Simulation summary

Crystal & Space group & System & Functional & Remark & Result \\
\hline
bare CoSi2(111) slab with a Si-Co-Si top trilayer & - & reaction MoO2Cl2 → MoOCl2* + O*, 1.10 nm² periodic slab model & r2SCAN+rVV10 & other bonds change too & Bader charge of the reacting Mo atom at the transition state 1.20 e; Bader charge of the reacting O atom at the transition state -1.41 e \\
bare (0001) face of ruthenium & - & reaction Ru(tmm)(CO)3 → Ru(tmm)(CO)2* + CO* (Ru(tmm)(CO)3 = tricarbonyl(trimethylenemethane)ruthenium) at a full inhibitor layer of HCOOH (bound by HCOOH → CHO2* + ½ H2; 7.6 per nm²), 10 Pa gas pressure, 1.57 nm² cell & transition-state theory on optB88-vdW//r2SCAN+rVV10 & not checked against measurements; the inhibitors move aside, over an unknown barrier; with estimated vibrations & Arrhenius activation energy of the reaction from the adsorbed state (250 °C) 2.18 eV; log10 of the rate constant of the reaction from the adsorbed state in s⁻¹ (250 °C) -8.6; log10 of the reverse rate constant in s⁻¹ (250 °C) -1.6; log10 of the reaction probability per collision (250 °C) -20.6 \\
O vacancy capturing one H in amorphous In-Zn-O (In:Zn = 1:2) & - & H attached to both Zn (1.66 Å) and In (2.37 Å), 2.57 Å from the closest O, charge state q = -1 & r2SCAN meta-GGA & a learned potential made the glass; this method's wavenumbers just missed their lab check & highest harmonic wavenumber of H 1436 cm-1; Bader charge of H -0.48 e \\
gaseous VCl3(NiPr2) & - & - & PBE0-D3(BJ) & - & dipole moment 5.20 D; HOMO energy -7.23 eV; computed HOMO-LUMO gap 3.80 eV; zero-point energy 524.3 kJ/mol; standard entropy at 298 K 528 J/(mol K); harmonic wavenumber of the strongest infrared band 469 cm-1 \\
the reaction Ti(CH3)(Cp)* → Ti(CH3)* + (Cp)* on Si-terminated C49-TiSi2(021) (axes a < c < b) & - & - & RPBE//rev-vdW-DF2 & a much lower path may exist; DFT didn't follow the whole path & activation barrier from the adsorbed reactant 1.54 eV \\
[HfCl3(H2O)5]⁺(aq) & - & eight-coordinate dodecahedral, singlet spin state & B3LYP-D4/C-PCM with 12 explicit outer waters & - & mean bond length from Hf to Cl 2.586 Å; mean bond length from Hf to water 2.262 Å; number of hydrogen bonds donated to the outer waters 8; number of hydrogen bonds accepted from the outer waters 2 \\
Cl-passivated Si(111) (one Cl per top-layer Si) & - & recoil ejection of Cl from the surface, kick 25° from the outward normal at a random open azimuth to the Cl atom, which has 1 Cl-Si bond to the surface and is outermost, 1.15 nm² cell at 0 K & RPBE on r2SCAN geometries & the same calculation in r2SCAN missed its lab check on differences between elements' cohesive energies & frozen-atom removal energy (to take neutral Cl far away with every atom frozen) 3.68 eV \\
GaN & P6_3mc & periodically ordered alloy containing 1 Al_Ga per 2 Ga lattice sites, wurtzite, charge-neutral GaAlN2 supercell, space group P3m1, Al occupying entire (0001) planes, uniaxial tension along [0001], other stress components relaxed & r2SCAN meta-GGA & - & distance between the Ga-N neighbours that the load stretches most (at 12.5% tensile strain) 2.201 Å; distance between the Ga-N neighbours that the load stretches most (at 15% tensile strain) 2.306 Å; distance between the Ga-N neighbours that the load stretches most (at 16.2% tensile strain) 2.364 Å; distance between the Ga-N neighbours that the load stretches most (at 17.5% tensile strain) 2.452 Å \\
the reaction CCCCC* → CCCC* + C* on Al-terminated Al3Ti(110) & - & - & r2SCAN+rVV10//rev-vdW-DF2 & not checked against measurements & reaction energy (each species adsorbed separately) 0.78 eV \\
Au & Fm-3m & substitutional tantalum atom & LAK + defect scattering theory & - & residual resistivity in the dilute limit 14.5 μΩ cm per at.% \\
the reaction B2* → 2 B* on Ru/Si-terminated CsCl-type RuSi(110) & - & - & RPBE//rev-vdW-DF2 & not checked against measurements & reaction energy (each species adsorbed separately) 0.57 eV \\
Ni2Si & Pnma & platinum-for-nickel substitution, Ni 4c site with nearest-neighbor Si at 2.29 Å & PBEsol + defect scattering theory & not checked against measurements & residual resistivity in the dilute limit (averaged over directions) 3.22 μΩ cm per at.% \\
amorphous silicon oxycarbide with 9% C and no H (modelled as Si42C10O64) & - & reaction Si-O + HCl → Si-Cl + H-O of one molecule with one Si-O bond, at one 1.68 Å bond picked for a low product, with the attacked Si bonded to 3 O and 1 C, and the leaving O to 2 Si at an angle of 125° to the bond & r2SCAN+rVV10 & barely checked against measurements; the glass is a bond-switching model; probably about 0.2 eV too low, to judge by coupled cluster on molecules & transition-state energy (relative to the free gas and the empty glass) 0.22 eV; activation barrier (from the molecule's lowest state beside the bond) 0.71 eV \\
ZrO2 with the antipolar Pbca structure & - & at zero stress & DFT-LDA & - & computed band gap 3.84 eV \\
rutile-phase TiO2 doped substitutionally with 1 Al in place of Ti and interstitially with 1 H per 8 formula units & - & coherent epitaxial (110) film on RuO2, most stable of the arrangements tested, P1 structure & DFT (PBEsol) & not checked against measurements & lowest zone-center optical phonon (25-atom cell, no LO-TO splitting) 54 cm-1; highest zone-center optical phonon (25-atom cell, no LO-TO splitting) 3175 cm-1 \\
Rh(C2H4)F5* dissociation into RhF5* and C2H4* on Rh(111) & - & - & harmonic transition-state theory on optB88-vdW//rev-vdW-DF2 & the same calculation in rev-vdW-DF2 missed its lab check on barriers & log10 of the forward rate constant in s⁻¹ (200 °C) 0.1; log10 of the forward rate constant in s⁻¹ (300 °C) 2.6; log10 of the forward rate constant in s⁻¹ (400 °C) 4.4; log10 of the backward rate constant in s⁻¹ (300 °C, per site at unit coverages) -1.2 \\
La_Al at the 180° (11-20) domain wall in wurtzite AlN & - & armchair inversion domain wall, charge state q = 0, areal defect density 1/(107 Å²), flat-wall motion & PBEsol on r2SCAN+rVV10 geometries & not checked against measurements & barrier for the wall to step through the defect (easier direction) 1.691 eV; barrier for the wall to step through the defect (harder direction) 1.691 eV; highest overall climb for the wall to pass the defect (easier direction) 2.043 eV; highest overall climb for the wall to pass the defect (harder direction) 2.043 eV; barrier for the same area of wall without the defect 1.873 eV \\
Si2N2O in the amorphous state & - & reaction Si-N + NH3 → Si-NH2 + H-N of one molecule with one Si-N bond, at a typical 1.72 Å bond making Si–N–Si angles of 118° and 128°, target Si bonded to 4 N, leaving N to 3 Si & rev-vdW-DF2 on r2SCAN+rVV10 geometries & barely checked against measurements; a learned potential made the glass; probably about 0.2 eV too low, to judge by coupled cluster on molecules; the attacked bond doesn't fully break & transition-state energy (relative to the free gas and the empty glass) 2.71 eV; activation barrier (from the molecule's lowest state beside the bond) 1.91 eV \\
initially clean rutile TiO2(110) with 5.2 O atoms per nm² each replaced by 2 Cl atoms & - & in-plane supercell area: 1.15 nm2 & HSE06//r2SCAN+rVV10 & a rebuilt layer, which a real surface needn't reach; sensitive to the slab's thickness & highest occupied level of the slab's upper half (relative to vacuum) -9.01 eV; lowest unoccupied level of the slab's upper half (relative to vacuum) -5.72 eV \\
CH3NCH2/Cu(111) adsorption system & - & - & rev-vdW-DF2 & this method missed its lab check on binding energies & harmonic free energy of adsorption at 10 Pa (200 °C) 0.45 eV; harmonic free energy of adsorption at 10 Pa (300 °C) 0.69 eV; harmonic free energy of adsorption at 10 Pa (400 °C) 0.93 eV \\
amorphous SiO2 with 4.1 OH per nm² & - & reaction O-H* + hexyne → O-(hexyne·H)* (hexyne = 3-hexyne), 1.45 nm² cell & optB88-vdW//r2SCAN+rVV10 & r2SCAN+rVV10 missed its lab check on barriers; one patch of a glass that a learned potential made; the slab has a lower form & activation barrier (from the adsorbed state) 1.52 eV; transition-state energy (relative to the separated reactants) 0.51 eV \\
bare TiN(100) surface & - & reaction MoO2Cl2 → MoO2Cl* + Cl* at a full inhibitor layer of pivalic acid (bound by tBuCOOH → C5H9O2* + ½ H2; 3.9 per nm²), 1.78 nm² periodic slab model & r2SCAN+rVV10 & not checked against measurements; its electronic state is in doubt; the reference layer relaxed to a lower form & transition-state energy (relative to the separated reactants) 1.12 eV; shift of the transition-state energy by the inhibitor (inhibited less uninhibited surface, each at its best site) 5.07 eV \\
Cu4 cluster on Mo(110) & - & lowest-energy non-flat-lying structure & r2SCAN+rVV10 & - & shortest Cu-Cu distance within the cluster 2.36 Å; shortest distance to a surface Mo atom 2.51 Å; net Bader charge on the cluster -0.74 e; net Hirshfeld spin moment on the cluster 0.0 μB; adhesion energy against the free cluster frozen in this shape (positive if bound) 8.97 eV \\
clean a-InGaZnO4 slab & - & F atom (bonded to 2 Zn of the surface) of reacted ClF3 (split into ClF2 (on In and O) and F (on Zn)), adsorption density 0.86 nm⁻² & r2SCAN on r2SCAN+rVV10 geometries & one small patch, and a learned potential made the glass; other products may be lower & Bader charge of F (ground state) -0.76 e; Bader charge of F (with the core hole, counting its charge) -0.01 e; adsorbate's gain of Bader electrons with the core hole (which overstates the charge transfer) 0.24 \\
cubic zinc-blende GaN with 16.7% of the cations substituted by Mg and 16.7% by Zr & - & 0 GPa, Ga32Mg8Zr8N48 quasirandom supercell, single configuration & DFT-LDA & not checked against measurements; sensitive to the k-mesh or electronic state & energy relative to the wurtzite phase 26.9 meV per formula unit \\
amorphous HfO2 with 6.7 OH/nm² & - & reaction Ta(NMe2)5 → Ta(NMe2)4* + NMe2* (with one of the surface's OH pulled off it and onto the Ta, so that the unit has no bond to the surface; Ta(NMe2)5 = pentakis(dimethylamido)tantalum), 1.19 nm² periodic slab model & HSE06-D3(BJ)//r2SCAN+rVV10 & r2SCAN+rVV10 missed its lab check on barriers; one patch of a glass that a learned potential made & transition-state energy (relative to the separated reactants) -0.46 eV \\
gaseous FeCpCl & - & name: chloro(cyclopentadienyl)iron & ωB97M-V//ωB97X-D3(BJ) & not checked against measurements; a ground state's spin is unsure; spin-contaminated & adiabatic ionization energy 8.43 eV \\
aqueous HF + HCl etch step that breaks the Ge-Si bond of the SiGe model cluster Ge(SiH3)(OH)2-SiH3 & - & 1 M pre-complexed etchant, +3 explicit H2O, associative route & ωB97M-V/SMD//B3LYP-D4 & this method missed its lab check & electronic energy of the reactant complex relative to the separated reactants -64.0 kJ/mol; electronic energy of the first transition state relative to the separated reactants (Ge-F forms and H transfer) -45.1 kJ/mol; electronic energy of the intermediate relative to the separated reactants (adduct) -76.9 kJ/mol; electronic energy of the second transition state relative to the separated reactants (Ge-Si breaks and H transfer) 90.9 kJ/mol; electronic energy of the product complex relative to the separated reactants -91.8 kJ/mol \\
gas-phase electron-impact dissociative ionization TaCl2Br2 + e⁻ → Br⁺ + TaCl2Br + 2e⁻ & - & - & CCSD(T)//ωB97X-D3(BJ) & not checked against measurements; a ground state's spin is unsure & thermochemical threshold energy at 0 K 15.42 eV \\
aqueous conversion of [MnF3(H2O)3]⁻ (distorted octahedral, sextet) to [MnF3(H2O)]⁻ (tetrahedral, sextet) & - & stoichiometry completed with H₂O(l) & ωB97M-V/SMD//B3LYP-D4 with no outer waters & not checked against measurements & standard Gibbs energy change at 25 °C -15.2 kJ/mol \\
the reaction C2H2* → 2 CH* on Si-terminated NiSi2(111) & - & - & harmonic transition-state theory on r2SCAN+rVV10//rev-vdW-DF2 & the same calculation in rev-vdW-DF2 missed its lab check on barriers; a much lower path may exist & log10 of the forward rate constant in s⁻¹ (200 °C) -11.0; log10 of the forward rate constant in s⁻¹ (300 °C) -6.8; log10 of the forward rate constant in s⁻¹ (400 °C) -3.7; log10 of the backward rate constant in s⁻¹ (300 °C, per site at unit coverages) 5.4; log10 of the reaction probability per collision from the gas (300 °C) -6.0 \\
AlCTa2 & P6_3/mmc & vacancy-mediated migration of cobalt, occupying the Al lattice site, associated with a missing Al atom & RPBE on r2SCAN geometries & the same calculation in r2SCAN missed its lab check; a lower path may be missing & activation energy of diffusion at a fixed vacancy concentration 0.79 eV \\